r2SCAN+rVV10 predicts that a Si atom (bonded to 4 O, and to N of the surface) of intact adsorbed Si(OEt)4 on bare cubic TaN(100), distorted (coverage 0.65 per nm²) (remark: the thin slab distorts; the surface is metastable, as it has a lower form) has a smallest bonded Si–O distance of 1.65 Å, a maximum Si–O bond length of 1.85 Å, an adsorbate–substrate bond distance d(Si–N) of 1.74 Å and a height along the surface normal, measured from the adsorbate-free slab's topmost heavy atom of 1.8 Å.

optB88-vdW//rev-vdW-DF2 gives CCC adsorbed on Al-terminated D023-ZrAl3(110) (remark: the same calculation in rev-vdW-DF2 missed its lab check) a reaction energy of formation from gaseous CH<sub>4</sub> and gaseous H<sub>2</sub> of 4.13 eV.

r2SCAN+rVV10 predicts that a bilayer of GaSe-type GaInTe2 (Te-Ga-In-Te from the bottom) sliding from AbbA BccB to AbbA CaaC stacking (sites lettered from the bottom, anions in capitals) (remark: not checked against measurements) has a sliding barrier (out of AbbA CaaC stacking) of 17.89 meV per unit cell.

RPBE on rescaled rev-vdW-DF2 geometries predicts that Sc substituting for one Cu atom at a depth of 1.0 Å in Al-terminated θ-CuAl<sub>2</sub>(001) (Sc displaced from the lattice site after relaxation) (remark: the same calculation in rev-vdW-DF2 missed its lab check on pure metals; a whole plane shifted sideways, so it may depend on the slab's size) has a reaction energy ΔE for host + Sc(s) → Sc-substituted host + Cu(s) of 0.27 eV.

HSE06 on r2SCAN geometries gives an O atom (bonded to 1 In and 2 Ga; 2.86 Å from the defect) at an O vacancy with one H 3.0 Å away (charge -1; as H on metal; the missing O was bonded to 1 In and 2 Zn; the metals nearest to the vacant site are In at 1.5 Å, Zn at 1.7 Å, Zn at 2.6 Å, Ga at 3.1 Å and Zn at 3.1 Å) in amorphous mixed oxide of indium, gallium and zinc in the atomic proportions 1:1:4 (remark: such values missed their lab check; a learned potential made the glass; metals trap two of the electrons, and in HSE06 such forms are almost never as stable as charge +1) a ¹⁷O quadrupolar coupling constant C_Q of 5.00 MHz.

HSE06-D3(BJ)//r2SCAN+rVV10 predicts that the reaction Sn(CF3COO)3* + F* → Sn vacancy + SnF(CF3COO)3(g) at a top Sn atom (originally bonded to 6 F) on SnF4(001) (1.65 nm² cell) (remark: not checked against measurements; a state may be metastable) has an E<sub>des</sub> of the etch product of 2.81 eV.

HSE06 gives substitutional K on the In site in tetragonal AlInP<sub>2</sub> [P-4m2, no. 115] a (+1/0) donor level above the valence band of 0.43 eV, a donor ionization energy (+1/0) of 1.84 eV, an acceptor ionization energy (0/-1) of 0.81 eV, a (0/-1) acceptor level below the conduction band of 1.46 eV, a (-1/-2) double acceptor level above the valence band of 1.18 eV and a (-1/-2) double acceptor level below the conduction band of 1.09 eV.

PBEsol predicts that the band of the torsion of CH3 bonded to N (mixed with the skeletal bend at Si bonded to three C and N; one mode per cell) at the reacting site after the step SiMe3(NMe2) → SiMe3* + NMe2* on clean β-Si<sub>3</sub>N<sub>4</sub>(0001) surface (in-plane cell area of 1.5 nm²) (remark: not checked against measurements; the product may have lower forms; less sure, as it couples to atoms that were held; rough, from few k-points) has an infrared band strength per cell, summed over the two in-plane axes of 12 km/mol.

LAK on r2SCAN geometries predicts that an O atom (bonded to 4 Zn; 2.15 Å from the defect) at an O vacancy (charge +2; the missing O was bonded to 1 Ga and 3 Zn; nearest metals Zn at 2.0 Å, Zn at 2.0 Å, Ga at 2.2 Å, Zn at 2.8 Å and Ga at 3.0 Å) in amorphous mixed oxide of indium, gallium and zinc in the atomic proportions 1:3:6 (remark: such values missed their lab check; a learned potential made the glass; includes a lasting rearrangement of the glass) has a ¹⁷O quadrupolar coupling constant C_Q of 2.09 MHz.

r2SCAN on HSE06 geometries predicts that Co on Si's site in zinc-blende SiGe [F-43m] (an ordered alloy, charge -1, spin 1, about Cs symmetry) has a total spin-up minus spin-down population of the Co atoms of 1.89 electrons, a total spin-up minus spin-down population of the Ge atoms of 0.01 electrons and a total spin-up minus spin-down population of the Si atoms of 0.10 electrons.

ωB97M-V/SMD//B3LYP-D4 gives HF<sub>2</sub>⁻-induced Si–Si cleavage of Si(SiH<sub>3</sub>)F<sub>2</sub>-SiH<sub>3</sub> in water (cluster model for Si) (with 1 more explicit water and 1 M etchant, adduct-forming associative path) (remark: this method missed its lab check; in ωB97M-V/SMD it lies below a neighboring minimum, so is no barrier from that side; with so few waters the separated reactants lie too high, so the etchant seems too reactive) a relative Gibbs energy of transition state 3 (Si-F formation and 2 H transfers, separated reactants = 0, 25 °C) of 44.1 kJ mol⁻¹.

r2SCAN+rVV10//rev-vdW-DF2 predicts that HCOO on (CH<sub>3</sub>)<sub>3</sub>CN-precovered Mo(110) (2.9 (CH<sub>3</sub>)<sub>3</sub>CN/nm²) (in-plane cell area 1.75 nm²) (remark: the same calculation in rev-vdW-DF2 missed its lab check on clean surfaces) has a formation energy referenced to gas-phase H<sub>2</sub>O, CH<sub>4</sub> and H<sub>2</sub> of 0.04 eV.

HISS predicts that substitutional Pd on the Ga site in CuAu-I ordered GaInAs<sub>2</sub> (total spin moment of 1 μB in the 0 charge state and 0 μB in the -1 charge state) (remark: such values missed their lab check) has a vertical transition energy for radiative electron capture, initial charge state 0 of 0.37 eV, a vertical defect-to-conduction-band transition energy, initial charge -1 of 0.69 eV, a vertical emission energy for radiative capture of a hole by the defect in charge state -1 of 0.25 eV and a Franck-Condon photoionization energy for hole release from charge 0 of 0.58 eV.

r2SCAN with semicore states gives a Zn atom (bonded to 4 O at 1.88 to 2.27 Å) in amorphous Ga-Zn mixed oxide with a molar Ga-to-Zn ratio of 1:5 (sample 5, generated by quenching, no defect introduced) (remark: such values missed their lab check; a learned potential made the glass) a ⁶⁷Zn quadrupole coupling C_Q (eQV_zz/h) of 26.7 MHz.

HSE06-D3(BJ)//r2SCAN+rVV10 predicts that the reaction C2H4(g) → C2H4* (addition to dangling bonds; one C atom bonds to each site) at two top atoms that face each other across a trough (bare Si and bare Si) on otherwise H-terminated Si(110) (A = 1.25 nm² per surface cell) (remark: not checked against measurements; one of the step's bonds has already formed) has an E<sub>ads</sub> before reaction (negative = bound) of -0.74 eV.

HSE06 on r2SCAN geometries gives an In atom (bonded to 5 O; 2.15 Å from the defect) at an O vacancy with one H 3.7 Å away (charge -1; as H on metal; the missing O was bonded to 1 In, 1 Ga and 1 Zn; the metals nearest to the vacant site are In at 2.2 Å, In at 2.6 Å, Ga at 3.3 Å, Zn at 3.6 Å and Ga at 3.8 Å) in amorphous mixed oxide of indium, gallium and zinc in the atomic proportions 2:1:1 (remark: such values missed their lab check, which had only other elements; a learned potential made the glass; it may ionize in a larger cell; metals trap two of the electrons, and in HSE06 such forms are almost never as stable as charge +1; includes a lasting rearrangement of the glass) a QCC C_Q for In-115 of 321 MHz.